formula & space group & system & method & remark & formation energy at the VBM for charge state +3 [eV] & formation energy at the VBM for charge state +2 [eV] & formation energy at the VBM for charge state +1 [eV] \\
\hline
3C-SiC & F-43m & W on C's site, in the growth that favours it most & r2SCAN with HSE06 band edges & further charges may be stable & 5.91 & 5.88 & 7.11 \\